Calculated properties

Task: estimate the PBEsol (partly with r²SCAN force constants) + T-matrix result for substitutional Cu on the Al site (Cu_Al) in sapphire (alumina) (net charge -2, off-centre Cu in the optimised geometry) (remark: not checked against measurements; the defect's scattering is probably a little low; a weak resonance can come from the cell's size).
Answer: resonant phonon-scattering frequency 2.6 THz

Q: What does r²SCAN + T-matrix give for Zn on Al's site in zinc-blende AlP in F-43m (charge -1) (remark: not checked against measurements; the defect's scattering is probably a little low; a weak resonance can come from the cell's size)?
A: The resonant phonon-scattering frequency is 2.9 THz.

Q: What does PBEsol (partly with r²SCAN force constants) + T-matrix give for substitutional Rh on the Ga site (Rh_Ga) in wurtzite gallium nitride (charge state +2) (remark: not checked against measurements; the defect's scattering is probably a little low; a weak resonance can come from the cell's size; from a small supercell, whose images affect the defect strongly)?
A: The resonant phonon-scattering frequency is 3.3 THz.

Q: What does HSE06 (partly with r²SCAN force constants) + T-matrix give for Ba on Si's site in 4H-SiC in P63mc (4H polytype, quasi-cubic (k) Si site, charge -2) (remark: not checked against measurements; the defect's scattering is probably a little low; a weak resonance can come from the cell's size; from a small supercell, whose images affect the defect strongly)?
A: The resonant phonon-scattering frequency is 2.9 THz.

Task: estimate the r²SCAN + T-matrix result for S on C's site in C in Fd-3m (neutral) (remark: not checked against measurements).
Answer: resonant phonon-scattering frequency 8.0 THz

Q: What does PBEsol (partly with r²SCAN force constants) + T-matrix give for a substitutional Sn impurity (Sn_Si) in diamond cubic silicon in Fd-3m (neutral charge state) (remark: not checked against measurements)?
A: The resonant phonon-scattering frequency is 2.4 THz.

Task: estimate the PBEsol (partly with r²SCAN force constants) + T-matrix result for substitutional Sn on the Si site (Sn_Si) in zinc blende GeSi (ordered structure, neutral charge state) (remark: not checked against measurements; the real, disordered material conducts heat much less well).
Answer: resonant phonon-scattering frequency 2.0 THz

Q: What does r²SCAN + T-matrix give for substitutional C on the In site (C_In) in cubic indium phosphide in F-43m (neutral charge state, spin S = 1/2, off-site relaxation of carbon) (remark: not checked against measurements; leaves out scattering by the defect's spin or reorientation)?
A: The resonant phonon-scattering frequency is 3.1 THz.